{"compound": "Ti2InS4I", "space_group": "P4/mmm, no. 123", "method": "GGA-PBEsol", "V/N [Å3/atom]": 25.9}
{"compound": "VNbRu2N4", "space_group": "Cm, no. 8", "method": "r²SCAN", "V/N [Å3/atom]": 9.9}
{"compound": "NiFeRu2", "space_group": "C2/m, no. 12", "system": "+1.2% biaxial strain in the (001) plane", "method": "GGA-PBEsol", "V/N [Å3/atom]": 12.3}
{"compound": "HfZrMn4", "space_group": "P63mc", "system": "no spin", "method": "GGA-PBEsol", "V/N [Å3/atom]": 13.6}